| Compound | Symmetry | Method | Average distance from the Br site to its 3 nearest neighbors [Å] |
|---|---|---|---|
| LaSc2Br3At6 | #8 | r2SCAN+D3(BJ) | 2.916 |
| SrGe2Br6 | C2/m | r2SCAN+rVV10 | 2.893 |